Calculated properties

At the r2SCAN meta-GGA level, migration of the zinc interstitial in zincblende BAs (neutral) (remark: In r2SCAN a form with the displaced host atom further from the guest, or the host further rearranged, lies up to 0.3 eV below the lowest compact form) shows an E_mig for 3D diffusion of 0.76 eV.